Q: What does PBEsol ΔSCF on r²SCAN+rVV10 geometries give for a surface Ni atom (bonded to 4 Si, and to Cl of the adsorbate; 0.2 Å above the adsorbate-free surface's top heavy atom) beside reacted AlMe2Cl (split into CH3AlCl (on Ni and Si) and CH3 (on Si)) on bare NiSi(010), in the setting Pnma, whose b is the shortest axis (coverage 0.89 per nm²) (remark: its lab check passed, but had no case like this; the thin slab distorts; the surface is metastable, as it has a lower form; other products may be lower)?
A: The Ni 2p3/2 chemical shift referenced to the substrate's own Ni 2p3/2 line is -0.89 eV.